MACE-MPA-0 (machine-learned potential) predicts that rhombohedral La2TiFeO6 (#148) has a volume of 12.8 Å3/atom.

PBE gives TiVO4 (Cmmm) (on the lattice of WVO4) a total magnetic moment per atom of 0.17 μB/atom.

rSCAN gives monoclinic CsYNi4As4 (#12) a volume of 20.8 Å3/atom.

PBE+D3(BJ) predicts that monoclinic Hf2ZrSe3Te3 (#8) (uniaxial strain ∥ [010]: +2%) has a near-Fermi-level density of states (DOS, window half-width ≈ 0.2 eV) of 0.191 states/eV per atom, an elastic strain energy of 2.328 meV per atom and a uniaxial stress (tension positive) of 1.430 GPa.

rSCAN predicts that trigonal PbGe3 (#156) has a volume of 27.4 Å3/atom.

PET-OMat-S (machine-learned potential) predicts that L12 YAl3 (Pm-3m) has a G_Hill of 55.31 GPa, a Hill Young's modulus E_H of 132.1 GPa, a C11 of 146.2 GPa, a C12 of 34.69 GPa, a C44 of 55.01 GPa and a ν_VRH of 0.194.

PET-MAD-S 1.6 (machine-learned potential) gives ScTaB2 (Pmn21) (-1.5% uniaxial strain along [010]) a volume of 11.8 Å3/atom.

GFN1-xTB (tight binding) predicts that monoclinic ZrNb7 (#10) (remark: doubtful: it relaxed to a cell whose proportions differ from the given one's by over 8%) has a volume of 20.4 Å3/atom.